DFT results

When trigonal YScIn₂Al₂N₆ (space group No. 156) (uniaxial [0001] strain of +1%) is calculated with DFT-PBEsol, the mean transverse strain ε_trans is -0.191 %.
When PbHfCO (space group P3m1) (at 3 GPa) is calculated with mBJ (remark: doubtful: the gap is so narrow that the bands may be crossed or inverted), the calculated lowest direct band-gap energy E_dir is 0.275 eV.
We ran DFT (r2SCAN) on hexagonal GeSiO₄ (space group No. 186) and found that its cell parameter a is 5.415 Å, its lattice constant c is 8.835 Å, its density ρ is 2.438 g/cm3 and its mean nearest-neighbor separation is 1.621 Å.
We ran PET-OMAD-S (machine-learned potential) on TaPdGe (space group P-62m) and found that its mean atomic volume is 15.5 Å³/atom.
We ran PW91+SOC on Pt4GeSi3 (space group Pm) (-2.4% biaxial strain in the (100) plane) and found that its density of states N(E) averaged over approximately EF ± 0.2 eV is 0.269 states/eV per atom.
When cubic GeS₂ (space group No. 205) is calculated with DFT (LDA), the enthalpy of formation is -0.14 eV per atom. In experiments on GeS2 (phase not stated), the formation enthalpy is -0.4332 eV/atom (298 K).
When rhombohedral Al₄Ga₃P₅As₂ (space group No. 160) is calculated with PET-OMAD-S (machine-learned potential), the enthalpy of formation is -0.47 eV per atom.
When trigonal TiSi₄C₅ (space group No. 156) is calculated with DFT-PBEsol, the harmonic mean of the directional hole effective masses is 0.748 m_e.
When rhombohedral In₃GaSb₄ (space group No. 160) is calculated with PET-MAD-S 1.6 (machine-learned potential), the enthalpy of formation is -0.22 eV per atom.
When trigonal GeSi₅ (space group No. 156) (uniaxial [0001] strain of +2%) is calculated with DFT-PBE, the mean transverse strain ε_trans is -0.298 %.
We ran SevenNet-0 (machine-learned potential) on half-Heusler LaPtBi (space group No. 216) and found that its mean atomic volume is 28.3 Å³/atom.
When orthorhombic CeNi₄Ge (space group No. 65) is calculated with MACE-MPA-0 (machine-learned potential), the Hill shear modulus is 59.52 GPa, the Young's modulus (Voigt–Reuss–Hill average) is 157.8 GPa, the polycrystalline Poisson's ratio ν (Hill average) is 0.325, the longitudinal sound velocity vl (polycrystalline) is 5.146 km s⁻¹, the transverse wave speed cT in a polycrystalline solid is 2.618 km s⁻¹ and the θD from elastic constants is 360.2 K.